DFT results

Task: estimate the HSE06 result for the (11-20) BaSrNCl surface (R3m) (7.9 Å film).
Answer: mean nearest-neighbor separation 2.572 Å, distance between the top and bottom atomic planes of the slab 6.385 Å and shortest nearest-neighbor distance 2.408 Å

Task: estimate the PBEsol result for the (010) LaCrSe3 surface (Pnma) (3.9 Å film).
Answer: mean nearest-neighbor separation 2.470 Å, distance between the top and bottom atomic planes of the slab 3.426 Å and shortest nearest-neighbor distance 2.357 Å

Q: What does HSE06 give for the (11-20) surface of SrTa2O6 (P-31m) (10.6 Å film)?
A: The mean nearest-neighbor separation is 1.971 Å, the distance between the top and bottom atomic planes of the slab is 9.723 Å and the shortest nearest-neighbor distance is 1.774 Å.

Q: What does r²SCAN give for the (010) Ti2NbAl3 surface (Cmmm) (11.9 Å film)?
A: The mean nearest-neighbor separation is 2.793 Å, the distance between the top and bottom atomic planes of the slab is 9.952 Å and the shortest nearest-neighbor distance is 2.776 Å.